Simulation summary

We ran r2SCAN with HSE06's shift on a-S0.58Ge0.26Te0.16 (remark: a learned potential made the glass) and found that its n at 1550 nm is 2.363.